Simulation summary

MgZnGa [C2/m] by r2SCAN+SOC (remark: doubtful: it includes the strain energy of another functional's geometry) => formation energy from the elements -0.12 eV atom⁻¹